formula, symmetry, system, method, remark, ΔE_sub [eV]
ZnBaGe3, "I4mm, no. 107", "substitutional Au on the Zn site (AuZn), site fraction 1/5", PBEsol+D3(BJ), doubtful: it includes the strain energy of another functional's geometry, -0.6
ordered Sn0.125Ge0.125Si0.75, "Pmm2, no. 25", "substitutional In on the Ge site (InGe), site fraction 1/4", LDA, doubtful: it includes the strain energy of another functional's geometry, 0.9
SnAlAgSe4, "Imma, no. 74", "substitutional Hg on the Al site (HgAl), site fraction 1/4", PBEsol+D3(BJ), doubtful: it includes the strain energy of another functional's geometry, 2.5
NbVS5, P21/m, "Ta substituting for V, 1 in 4", r2SCAN+D3(BJ), "doubtful: the cells may be in different spin or electronic states, so their differences needn't come from the stated change", -1.6
MnCo2Al, P4/mmm, "Si substituting for Al, 1 in 8", SevenNet-l3i5 (machine-learned potential), -, -0.2
SnGa7Ba2, "C222, no. 21", "substitutional Cu on the Ga site (CuGa) (site 3 of 5), site fraction 1/21", r²SCAN, -, 0.4
V2SrP4O14, "P-1, no. 2", "substitutional As on the P site (As_P) (site 1 of 2), site fraction 1/8", r²SCAN, doubtful: it includes the strain energy of another functional's geometry, 3.9
Pt2Nb, "Immm, no. 71", "substitutional In on the Nb site (InNb), site fraction 1/9", GGA-PBEsol, -, 1.8
Al6Fe, "Cmcm, no. 63", "substitutional Ge on the Al site (GeAl) (site 2 of 3), site fraction 1/24", PET-OMat-S (machine-learned potential), -, 0.5
Sn7Co3, "Im-3m, no. 229", "substitutional Sb on the Sn site (SbSn) (7-fold site), site fraction 1/28", r²SCAN, -, 0.2
Ru2Al3, I4/mmm, "Cd substituting for Ru, 1 in 10", HSE, -, 2.8
rhombohedral In2O3, -, "substitutional Lu on the In site (LuIn), site fraction 1/12", r2SCAN+D3(BJ), doubtful: it includes the strain energy of another functional's geometry, -4.8
Co8Si, "I4/mmm, no. 139", "substitutional Zn on the Co site (ZnCo) (next to 11 Co and 1 Si), site fraction 1/24", PET-OMat-S (machine-learned potential), -, 0.2
2H-AlAgO2, -, "substitutional vanadium on the Ag site, site fraction 1/8", GGA-PBEsol, -, 0.5
ZnHgC4N4Se4, "I-4, no. 82", "substitutional B on the C site (BC), site fraction 1/8", GGA-PBEsol, -, 0.8
NbSi2, "P3_112, no. 151", "substitutional Zr on the Nb site (ZrNb), site fraction 1/9", r²SCAN, -, 0.1
NiRh4Ca2B4, "Fmmm, no. 69", "substitutional Hf on the Ca site (HfCa), site fraction 1/8", HSE, -, 0.8
Pt2Zr2SSe7, "P3m1, no. 156", "substitutional Bi on the Se site (BiSe) (site 3 of 7), site fraction 1/21", MACE-MPA-0 (machine-learned potential), doubtful: it includes the strain energy of another functional's geometry, 2.1
ordered ScTe0.5Se0.5, "P6_3/mmc, no. 194", "substitutional Cl on the Te site (ClTe), site fraction 1/8", r²SCAN, -, 0.3
Ga2In3AsSb4, "P1, no. 1", "substitutional Si on the In site (SiIn) (next to 1 As and 3 Sb), site fraction 1/9", rMS-RPBEl, doubtful: it includes the strain energy of another functional's geometry, 1.1
Nb2Zr3CN4, "Cm, no. 8", "substitutional Ti on the Nb site (TiNb) (next to 3 C and 3 N), site fraction 1/6", HSE, doubtful: it includes the strain energy of another functional's geometry, -1.0
NbInO4, "P2/c, no. 13", "substitutional Bi on the In site (BiIn), site fraction 1/4", HSE, -, 1.6
MgHg4Te5, Cm, "Ga substituting for Hg (site 3 of 4), 1 in 12", r²SCAN, doubtful, 0.0
Zn4CdMgO6, "Pm, no. 6", "substitutional Li on the Mg site (LiMg), site fraction 1/4", r²SCAN, -, 3.2